First-principles data

Crystal & Functional & Remark & Theoretical insulator gap [eV] \\
\hline
amorphous Ca0.9Pr0.1O1.05 on GaN & dielectric-dependent PBE0 & a learned potential made the glass; 4f levels left out & 4.782 \\
amorphous Ti$_{0.9}$P$_{0.1}$O$_{2.05}$ gate dielectric on GaN & dielectric-dependent PBE0 & a learned potential made the glass & 5.111 \\
amorphous Ti$_{0.6}$Nd$_{0.4}$O$_{1.8}$ gate dielectric on InGaP$_2$ & dielectric-dependent PBE0 & a learned potential made the glass; this method failed its lab check; 4f levels left out & 5.038 \\
amorphous P$_2$Sn$_2$O$_9$ gate dielectric on 4H-SiC & dielectric-dependent PBE0 & a learned potential made the glass & 6.076 \\
amorphous Mg$_{0.9}$Ba$_{0.1}$O gate dielectric on single-layer MoS$_2$ & dielectric-dependent PBE0 & a learned potential made the glass; this method failed its lab check & 5.518 \\
amorphous Dy$_{0.6}$In$_{0.4}$O$_{1.5}$ gate dielectric on 4H-SiC & dielectric-dependent PBE0 & a learned potential made the glass; 4f levels left out & 4.069 \\
amorphous Ti$_{0.7}$Ta$_{0.3}$O$_{1.56}$N$_{0.39}$ gate dielectric on GaN & dielectric-dependent PBE0 & a learned potential made the glass & 3.763 \\
amorphous Y$_{0.8}$B$_{0.2}$O$_{1.09}$N$_{0.27}$ gate dielectric on GaN & dielectric-dependent PBE0 & a learned potential made the glass & 4.634 \\
amorphous Hf$_{0.6}$Ga$_{0.4}$O$_{1.1}$N$_{0.47}$ gate dielectric on 4H-SiC & dielectric-dependent PBE0 & a learned potential made the glass & 4.315 \\
amorphous Al$_{0.7}$Zr$_{0.3}$O$_{1.65}$ gate dielectric on 4H-SiC & dielectric-dependent PBE0 & a learned potential made the glass & 6.869 \\
amorphous Si$_{0.6}$Be$_{0.4}$O$_{0.97}$N$_{0.42}$ gate dielectric on 4H-SiC & dielectric-dependent PBE0 & a learned potential made the glass & 6.960 \\
amorphous Y$_{0.6}$Hf$_{0.4}$O$_{1.46}$N$_{0.16}$ gate dielectric on single-layer WS$_2$ & dielectric-dependent PBE0 & a learned potential made the glass; this method failed its lab check & 5.151 \\